Computed values

Crystal; Space group; Method; Main Raman peak position [cm⁻¹]; Area percentage of the strongest Raman peak; Scattering efficiency of the strongest Raman line [×10⁻⁹ per cm per sr]; sum of the scattering efficiencies of all Raman lines [×10⁻⁹ per cm per sr]; Orientationally averaged clamped-ion permittivity; expt.
NaB3H8; Pmn21; r2SCAN+rVV10 and r2SCAN; 2505; 26; 240; 950; 2.72; -
zinc-blende CdS; F-43m; r2SCAN meta-GGA; 228; 100; 180; 180; 5.50; electronic permittivity = 5.27 (zincblende)
high-temperature hexagonal BaAl2O4; -; r2SCAN meta-GGA; 62; 25; 28; 110; 2.86; -
gamma-Li2BeSiO4; -; r2SCAN meta-GGA; 893; 32; 18; 57; 2.63; -
MgZrIrIn; F-43m; r2SCAN meta-GGA; 174; 71; 6600; 9400; 18.60; -
Ca2InGaS5; Cmc21; r2SCAN meta-GGA; 305; 23; 710; 3100; 5.78; -
Ca3Sn2O7; Cmc21; r2SCAN meta-GGA; 609; 29; 62; 210; 3.74; -
MgZn2BeO4; I-42m; r2SCAN meta-GGA; 606; 49; 46; 93; 3.50; -
Y2Se2S; Cmcm; r2SCAN meta-GGA; 180; 33; 440; 1300; 7.33; -
Zn2SnSe4; I-42m; r2SCAN+rVV10 and r2SCAN; 199; 41; 5700; 14000; 7.13; -
KAsF6; R-3; r2SCAN meta-GGA; 671; 67; 56; 83; 1.97; -
Zn4P6N12Te; I-43m; r2SCAN meta-GGA; 717; 51; 67; 130; 4.44; -